DFT results

DD-PBE0 on HSE06 geometries run on sinoite (disilicon dinitride oxide), substitutional Cu on the Si site, charge +1, spin 2, about C1 symmetry, nucleus: O with 1 Si at 1.61 Å and 1 Cu at 1.78 Å, 1.78 Å from the atom with the most spin (remark: the sign means little, as η is near 1) finished: CQ(¹⁷O) = -3.10 MHz
r2SCAN on HSE06 geometries run on ZnO (zinc oxide), N-Cu pair (N_O–Cu_Zn), charge +2, spin 1, about Cs symmetry, nucleus: O with 4 Zn at 1.92 to 2.02 Å, 3.93 Å from the atom with the most spin finished: CQ(¹⁷O) = -0.52 MHz, ∫(ρ↑ − ρ↓) dV over the atom's Voronoi cell = 0.001 electrons
r2SCAN on HSE06 geometries run on α-quartz silica (No. 154), N-B pair (N_O–B_Si), charge +1, spin 1/2, about C1 symmetry, nucleus: O with 1 N at 1.33 Å and 1 Si at 1.75 Å, 1.33 Å from the atom with the most spin finished: CQ(¹⁷O) = -12.9 MHz, ∫(ρ↑ − ρ↓) dV over the atom's Voronoi cell = 0.258 electrons
r2SCAN on HSE06 geometries run on bixbyite indium oxide, O-H pair (O_i–H_i), charge 0, spin 1/2, about C1 symmetry, nucleus: O with 4 In at 2.12 to 2.26 Å and 1 O at 2.42 Å, 2.42 Å from the atom with the most spin (remark: this charge is never the stable one) finished: CQ(¹⁷O) = -1.39 MHz, ∫(ρ↑ − ρ↓) dV over the atom's Voronoi cell = 0.129 electrons
r2SCAN on HSE06 geometries run on MgO (magnesium oxide), substitutional N on the O site, charge +1, spin 1, about D3d symmetry, nucleus: O with 6 Mg at 2.08 to 2.11 Å, 2.98 Å from the atom with the most spin, mean of 6 alike finished: CQ(¹⁷O) = 0.23 MHz, ∫(ρ↑ − ρ↓) dV over the atom's Voronoi cell = 0.014 electrons
r2SCAN on HSE06 geometries run on monoclinic gallium oxide, interstitial Ga, charge +2, spin 1/2, about Cs symmetry, nucleus: O with 4 Ga at 1.90 to 2.12 Å, 1.9 Å from the atom with the most spin, mean of 2 alike (remark: this charge is never the stable one) finished: CQ(¹⁷O) = 1.80 MHz, ∫(ρ↑ − ρ↓) dV over the atom's Voronoi cell = 0.064 electrons
r2SCAN on HSE06 geometries run on rutile titanium dioxide, substitutional Al on the Ti site, charge +1, spin 1, about Cs symmetry, nucleus: O with 3 Ti at 1.92 to 2.04 Å, 2.75 Å from the atom with the most spin, mean of 2 alike finished: CQ(¹⁷O) = -1.45 MHz, ∫(ρ↑ − ρ↓) dV over the atom's Voronoi cell = 0.062 electrons
r2SCAN on HSE06 geometries run on monoclinic zirconia, substitutional Cu on the Zr site, charge +1, spin 1, about C1 symmetry, nucleus: O with 2 Zr at 2.07 to 2.10 Å and 1 O at 2.30 Å, 2.72 Å from the atom with the most spin (remark: a lower, rearranged state exists) finished: CQ(¹⁷O) = -11.2 MHz, ∫(ρ↑ − ρ↓) dV over the atom's Voronoi cell = 0.702 electrons
r2SCAN on HSE06 geometries run on HfZrO4 (HZO) (No. 7), substitutional Fe on the Hf site, polar orthorhombic phase, Hf and Zr in alternate (001) planes, charge 0, spin 3, about C1 symmetry, nucleus: O with 1 Fe at 2.07 Å, 1 Hf at 2.11 Å and 2 Zr at 2.13 to 2.25 Å, 2.07 Å from the atom with the most spin (remark: a lower, rearranged state exists) finished: CQ(¹⁷O) = -0.94 MHz, ∫(ρ↑ − ρ↓) dV over the atom's Voronoi cell = 0.111 electrons
r2SCAN on HSE06 geometries run on InGaZnO4 (P2/m), Pt on Ga's site, Ga and Zn ordered in rows, charge +2, spin 1/2, about C1 symmetry, nucleus: O with 1 Pt at 1.91 Å, 1 Ga at 1.93 Å and 1 Zn at 2.13 Å, 1.91 Å from the atom with the most spin finished: CQ(¹⁷O) = 9.56 MHz, ∫(ρ↑ − ρ↓) dV over the atom's Voronoi cell = 0.126 electrons
PBEsol on HSE06 geometries run on monoclinic HfO2 (P21/c), N on O's site, charge +2, spin 1/2, on the O site with 3 Hf at a mean 2.08 Å, about C1 symmetry, nucleus: O with 3 Hf at 2.06 to 2.15 Å, 2.6 Å from the atom with the most spin (remark: the sign means little, as η is near 1) finished: CQ(¹⁷O) = 0.61 MHz
r2SCAN on HSE06 geometries run on θ-alumina (No. 12), oxygen–aluminum divacancy (Vac_O–Vac_Al), charge +2, spin 3/2, on the Al site with 4 O at a mean 1.77 Å and the O site with 3 Al at a mean 1.83 Å, about Cs symmetry, nucleus: O with 2 Al at 1.90 to 1.91 Å, with the most spin (remark: the ground state is unsure) finished: CQ(¹⁷O) = -15.0 MHz, ∫(ρ↑ − ρ↓) dV over the atom's Voronoi cell = 0.891 electrons
r2SCAN on HSE06 geometries run on ZrSiO4 (zirconium silicate) (No. 141), Si vacancy defect, charge -3, spin 1/2, about Cs symmetry, nucleus: O with 2 Zr at 2.06 to 2.15 Å and 1 O at 2.23 Å, with the most spin (remark: this charge is never the stable one) finished: CQ(¹⁷O) = -14.0 MHz, ∫(ρ↑ − ρ↓) dV over the atom's Voronoi cell = 0.842 electrons
r2SCAN on HSE06 geometries run on 4H-silicon carbide, O-Cl pair (O_i–Cl_C), 4H polytype, charge 0, spin 1/2, on the quasi-cubic site of C, about Cs symmetry, nucleus: O with 3 Si at 1.68 to 1.99 Å, part of the defect, 3.91 Å from the atom with the most spin finished: CQ(¹⁷O) = 4.74 MHz, ∫(ρ↑ − ρ↓) dV over the atom's Voronoi cell = 0.001 electrons
DD-PBE0 on HSE06 geometries run on tetragonal strontium titanate (No. 140), substitutional Al on the Ti site, charge 0, spin 1/2, about C1 symmetry, nucleus: O with 1 Al at 1.91 Å, 1 Ti at 1.91 Å and 3 Sr at 2.74 to 2.78 Å, 2.62 Å from the atom with the most spin (remark: this charge is never the stable one; some of the distortion may be the host's own; the sign means little, as η is near 1) finished: CQ(¹⁷O) = 1.63 MHz
DD-PBE0 on HSE06 geometries run on hafnon (hafnium silicate), substitutional Ge on the Hf site, charge -1, spin 1/2, about C2v symmetry, nucleus: O with 1 Si at 1.63 Å, 1 Ge at 2.07 Å and 1 Hf at 2.23 Å, 2.07 Å from the atom with the most spin, mean of 2 alike (remark: this charge is never the stable one; the sign means little, as η is near 1) finished: CQ(¹⁷O) = 4.06 MHz
DD-PBE0 on HSE06 geometries run on quartz-type germanium dioxide, substitutional B on the Ge site, charge +1, spin 1, about C1 symmetry, nucleus: O with 1 B at 1.56 Å and 1 Ge at 1.90 Å, with the most spin (remark: a lower, rearranged state exists; the sign means little, as η is near 1) finished: CQ(¹⁷O) = -13.2 MHz